Ag3Pd (space group Pm-3m), (111) surface, 11.8 Å film by AM05 (remark: doubtful) → DOS within ~0.2 eV of E$_{F}$ 0.225 states/eV per atom
Lu2AlGaB8 (space group Amm2), (010) surface, 4.6 Å film by DFT (PBEsol) → DOS within ~0.2 eV of E$_{F}$ 0.383 states/eV per atom
manganese bismuthide(10$\bar{1}$0) surface (space group P6$_{3}$/mmc, #194), film thickness 14.9 Å by rev-vdW-DF2 → DOS within ~0.2 eV of E$_{F}$ 0.517 states/eV per atom, degree of spin polarisation around E$_{F}$ -7.29 %, maximum site-projected spin moment 3.556 μ_B
TaMnGe$_{4}$ (tantalum manganese germanide) (space group C2/m, #12), (100)-oriented surface, film thickness 16.5 Å by DFT (PBEsol) → DOS within ~0.2 eV of E$_{F}$ 0.477 states/eV per atom, degree of spin polarisation around E$_{F}$ 4.09 %, maximum site-projected spin moment 1.847 μ_B
MnFe$_{3}$ intermetallic (space group P$\bar{6}$m2, #187), (11$\bar{2}$0)-oriented surface, film thickness 4.9 Å by DFT-LDA (remark: doubtful) → DOS within ~0.2 eV of E$_{F}$ 1.863 states/eV per atom
AuCu3-type lanthanum tristannide(111) surface, film thickness 8.2 Å by DFT (PBEsol) (remark: doubtful) → DOS within ~0.2 eV of E$_{F}$ 0.453 states/eV per atom
W$_{3}$Ge$_{2}$Si$_{4}$(100) surface (space group Fmm2, #42), film thickness 6.9 Å by DFT (PBEsol) → DOS within ~0.2 eV of E$_{F}$ 0.702 states/eV per atom
columbium carbide(10$\bar{1}$0) surface (space group P6$_{3}$/mmc, #194), film thickness 5.4 Å by r2SCAN meta-GGA → DOS within ~0.2 eV of E$_{F}$ 0.409 states/eV per atom
SrAlGe (space group P-6m2) by r2SCAN meta-GGA → DOS within ~0.2 eV of E$_{F}$ 0.385 states/eV per atom, average Fermi velocity 6.253 10⁵ m/s
LaI2 (space group I4/mmm), sheet, 3 layers by PBEsol+D3(BJ) → DOS within ~0.2 eV of E$_{F}$ 0.391 states/eV per atom
NbSiAs (space group P4/nmm), (100) surface, 3.5 Å film by r2SCAN meta-GGA → DOS within ~0.2 eV of E$_{F}$ 0.737 states/eV per atom
HfMoN$_{2}$ (hafnium molybdenum nitride) (space group P$\bar{6}$m2, #187), (11$\bar{2}$0)-oriented surface, film thickness 6.0 Å by DFT (PBE) → DOS within ~0.2 eV of E$_{F}$ 0.885 states/eV per atom
alpha-ZrSi (space group Pnma), (010) surface, 9.4 Å film by DFT (PBEsol) → DOS within ~0.2 eV of E$_{F}$ 0.390 states/eV per atom
fluorite-type cobalt disilicide (space group Fm$\bar{3}$m, #225) by r2SCAN meta-GGA → DOS within ~0.2 eV of E$_{F}$ 0.323 states/eV per atom, average Fermi velocity 7.856 10⁵ m/s
wolfram by DFT (PBE) → DOS within ~0.2 eV of E$_{F}$ 0.446 states/eV per atom, average Fermi velocity 8.032 10⁵ m/s
In6Sn (space group C2/m), (100) surface, 11.2 Å film by r2SCAN meta-GGA → DOS within ~0.2 eV of E$_{F}$ 0.534 states/eV per atom